{"compound": "Pb₄SnS₅(100) surface", "space_group": "I4/m", "system": "4.6 Å thick layer", "method": "HSE06", "mean distance to the nearest neighbour [Å]": 2.712, "distance between the film's outermost nuclei [Å]": 3.709, "shortest distance between two atoms [Å]": 2.637}
{"compound": "CaZn₂AlSi(100) surface", "space_group": "I4̄m2", "system": "4.0 Å thick layer", "method": "r2SCAN", "mean distance to the nearest neighbour [Å]": 2.631, "distance between the film's outermost nuclei [Å]": 2.472, "shortest distance between two atoms [Å]": 2.508}
{"compound": "LaCoC2", "space_group": "Amm2", "system": "(110) surface, 11.8 Å film", "method": "r2SCAN", "mean distance to the nearest neighbour [Å]": 1.830, "distance between the film's outermost nuclei [Å]": 10.48, "shortest distance between two atoms [Å]": 1.335}
{"compound": "BaCoSi(100) surface", "space_group": "P4/nmm", "system": "5.8 Å thick layer", "method": "r2SCAN", "mean distance to the nearest neighbour [Å]": 2.517, "distance between the film's outermost nuclei [Å]": 5.151, "shortest distance between two atoms [Å]": 2.213}
{"compound": "Pt₃Ni₅(112̄0) surface", "space_group": "R3m", "system": "5.3 Å thick layer", "method": "PBEsol", "mean distance to the nearest neighbour [Å]": 2.419, "distance between the film's outermost nuclei [Å]": 4.078, "shortest distance between two atoms [Å]": 2.321}
{"compound": "CsSnS₃", "system": "(110)-oriented film, about 7 Å thick, with tellurium in place of the outermost sulfur", "method": "PBEsol", "mean distance to the nearest neighbour [Å]": 2.571, "height between the outermost atoms [Å]": 7.107, "distance from a replaced site to the nearest atom of the rest of the film [Å]": 2.734}
{"compound": "SrCa2Te3", "space_group": "Immm", "system": "(010) surface, 9.6 Å film", "method": "HSE06", "mean distance to the nearest neighbour [Å]": 3.181, "distance between the film's outermost nuclei [Å]": 6.705, "shortest distance between two atoms [Å]": 3.109}
{"compound": "Ca3Ag2Zn", "space_group": "P4/mmm", "system": "(101) surface, 10.3 Å film", "method": "r2SCAN", "mean distance to the nearest neighbour [Å]": 3.088, "distance between the film's outermost nuclei [Å]": 9.064, "shortest distance between two atoms [Å]": 2.942}
{"compound": "BeZnS₂(010) surface", "space_group": "Cm", "system": "3.6 Å thick layer", "method": "HSE06", "mean distance to the nearest neighbour [Å]": 2.068, "distance between the film's outermost nuclei [Å]": 2.381, "shortest distance between two atoms [Å]": 1.996}
{"compound": "Cs2ZnSi", "space_group": "Cmcm", "system": "(010) surface, 11.6 Å film", "method": "r2SCAN", "mean distance to the nearest neighbour [Å]": 2.981, "distance between the film's outermost nuclei [Å]": 12.80, "shortest distance between two atoms [Å]": 2.316}
{"compound": "Sn2Te2Se", "space_group": "R-3m", "system": "sheet, 2 layers", "method": "r²SCAN+rVV10", "mean distance to the nearest neighbour [Å]": 2.934, "height between the outermost atoms [Å]": 16.71, "mean spacing of the layers [Å]": 9.868}
{"compound": "Hf2SnSe6", "space_group": "P-31m", "system": "sheet, 1 layer", "method": "HSE06+D3", "mean distance to the nearest neighbour [Å]": 2.677, "height between the outermost atoms [Å]": 3.132, "lattice constant a [Å]": 6.537}
{"compound": "YSc₂N₃(100) surface", "space_group": "Pmmn", "system": "4.9 Å thick layer", "method": "r2SCAN", "mean distance to the nearest neighbour [Å]": 2.211, "distance between the film's outermost nuclei [Å]": 3.367, "shortest distance between two atoms [Å]": 2.150}
{"compound": "ScAgSn(112̄0) surface", "space_group": "P6̄m2", "system": "4.7 Å thick layer", "method": "r2SCAN", "mean distance to the nearest neighbour [Å]": 2.923, "distance between the film's outermost nuclei [Å]": 2.689, "shortest distance between two atoms [Å]": 2.873}
{"compound": "Sn₃Se₄(110) surface", "space_group": "C2/m", "system": "3.8 Å thick layer", "method": "r2SCAN", "mean distance to the nearest neighbour [Å]": 2.668, "distance between the film's outermost nuclei [Å]": 2.210, "shortest distance between two atoms [Å]": 2.537}
{"compound": "MnRhP(001) surface", "space_group": "Pnma", "system": "14.0 Å thick layer", "method": "PBEsol", "mean distance to the nearest neighbour [Å]": 2.317, "distance between the film's outermost nuclei [Å]": 12.59, "shortest distance between two atoms [Å]": 2.245}
{"compound": "Pd2Au2Bi", "space_group": "P4/mbm", "system": "(100) surface, 3.6 Å film", "method": "r2SCAN", "mean distance to the nearest neighbour [Å]": 2.755, "distance between the film's outermost nuclei [Å]": 2.184, "shortest distance between two atoms [Å]": 2.693}
{"compound": "RuAl6Si2", "space_group": "P-62m", "system": "(10-10) surface, 5.8 Å film", "method": "r2SCAN", "mean distance to the nearest neighbour [Å]": 2.507, "distance between the film's outermost nuclei [Å]": 4.162, "shortest distance between two atoms [Å]": 2.467}
{"compound": "BaMg₂Au", "system": "(001)-oriented film, approximately 13 Å thick, indexed in the ordered unit cell, with In on the outermost Mg sites", "method": "PBEsol", "mean distance to the nearest neighbour [Å]": 2.917, "height between the outermost atoms [Å]": 11.15, "distance from a replaced site to the nearest atom of the rest of the film [Å]": 2.828}
{"compound": "CaNi₄Si₂(001) surface", "space_group": "P4₂/mnm", "system": "3.6 Å thick layer", "method": "r2SCAN", "mean distance to the nearest neighbour [Å]": 2.308, "distance between the film's outermost nuclei [Å]": 2.641, "shortest distance between two atoms [Å]": 2.198}
{"compound": "HfPd₈Al₂(001) surface", "space_group": "Immm", "system": "12.2 Å thick layer", "method": "r2SCAN", "mean distance to the nearest neighbour [Å]": 2.568, "distance between the film's outermost nuclei [Å]": 10.18, "shortest distance between two atoms [Å]": 2.486}
{"compound": "MnHfF₆(101̄0) surface", "space_group": "R3̄", "system": "6.7 Å thick layer", "method": "r2SCAN", "mean distance to the nearest neighbour [Å]": 1.987, "distance between the film's outermost nuclei [Å]": 7.014, "shortest distance between two atoms [Å]": 1.881}
{"compound": "HfTa₅Mo₆(001) surface", "space_group": "Immm", "system": "13.6 Å thick layer", "method": "r2SCAN", "mean distance to the nearest neighbour [Å]": 2.753, "distance between the film's outermost nuclei [Å]": 11.43, "shortest distance between two atoms [Å]": 2.704}
{"compound": "Al₃PAs₂(100) surface", "space_group": "I4̄m2", "system": "7.9 Å thick layer", "method": "PBEsol", "mean distance to the nearest neighbour [Å]": 2.394, "distance between the film's outermost nuclei [Å]": 6.494, "shortest distance between two atoms [Å]": 2.340}
{"compound": "AlBAs₂(112̄0) surface", "space_group": "R3m", "system": "7.3 Å thick layer", "method": "r2SCAN", "mean distance to the nearest neighbour [Å]": 2.181, "distance between the film's outermost nuclei [Å]": 6.681, "shortest distance between two atoms [Å]": 2.014}
{"compound": "Ag₂TlAsS₄(010) surface", "space_group": "I222", "system": "10.1 Å thick layer", "method": "r2SCAN", "mean distance to the nearest neighbour [Å]": 2.399, "distance between the film's outermost nuclei [Å]": 9.562, "shortest distance between two atoms [Å]": 2.157}
{"compound": "CdHgZnTe₃(112̄0) surface", "space_group": "P3m1", "system": "6.7 Å thick layer", "method": "r2SCAN", "mean distance to the nearest neighbour [Å]": 2.705, "distance between the film's outermost nuclei [Å]": 5.107, "shortest distance between two atoms [Å]": 2.590}
{"compound": "HfTi₂Zn₃(110) surface", "space_group": "P4/mmm", "system": "8.9 Å thick layer", "method": "r2SCAN", "mean distance to the nearest neighbour [Å]": 2.715, "distance between the film's outermost nuclei [Å]": 6.899, "shortest distance between two atoms [Å]": 2.683}
{"compound": "BaPdO3", "space_group": "C2/m", "system": "(100) surface, 19.5 Å film", "method": "HSE06", "mean distance to the nearest neighbour [Å]": 2.131, "distance between the film's outermost nuclei [Å]": 17.82, "shortest distance between two atoms [Å]": 1.980}
{"compound": "Mo₂AsS₂(110) surface", "space_group": "P2₁/m", "system": "11.2 Å thick layer", "method": "r2SCAN", "mean distance to the nearest neighbour [Å]": 2.335, "distance between the film's outermost nuclei [Å]": 10.47, "shortest distance between two atoms [Å]": 2.193}
{"compound": "MgPt2Al", "space_group": "I4/mmm", "system": "(100) surface, 10.2 Å film", "method": "r2SCAN", "mean distance to the nearest neighbour [Å]": 2.642, "distance between the film's outermost nuclei [Å]": 8.764, "shortest distance between two atoms [Å]": 2.557}
{"compound": "BaAg₂GaSn(100) surface", "space_group": "P4/nmm", "system": "7.1 Å thick layer", "method": "r2SCAN", "mean distance to the nearest neighbour [Å]": 2.821, "distance between the film's outermost nuclei [Å]": 5.230, "shortest distance between two atoms [Å]": 2.534}